Computed values

Formula & Space group & Case & Theory & Result \\
\hline
rhombohedral PtAgRh3 & #160 & - & r2SCAN+rVV10 & D(E) averaged from about 0.2 eV below to about 0.2 eV above EF 1.433 states/eV per atom \\
orthorhombic ordered Zr0.25Ti0.75Si2 & #38 & uniaxially strained by +0.75% along [100] & DFT-r2SCAN & energy relative to the unstrained structure 0.722 meV/atom; uniaxial stress (+ tensile, − compressive) 2.018 GPa \\
tetragonal LiMgH2 & #123 & in the LiZnH2 lattice & DFT-PBEsol & lowest optical phonon frequency at Γ (imaginary shown as negative) -507.0 cm^-1 \\
YInN2 & I41/amd & - & DFT-PBEsol & conduction-band effective mass 0.18 m0 \\